* Mg3AgCu2 (space group P4/mmm, #123), (110) surface, 4.4 Å slab: LDA (remark: doubtful: it includes the strain energy of another functional's geometry) surface energy σ 1.0 J m⁻²
* Ti6CO2 (space group Pnnm, #58), (001) surface, 4.4 Å slab: MACE-MPA-0 (machine-learned potential) surface energy σ 1.7 J m⁻²
* WPtAu (space group P4/nmm), (101) surface, 8.1 Å film: PET-OMat-S (machine-learned potential) surface energy σ 1.7 J m⁻²
* Pd7Au5 (space group C2/m, #12), (100) surface, 6.4 Å slab: PBEsol surface energy σ 1.5 J m⁻²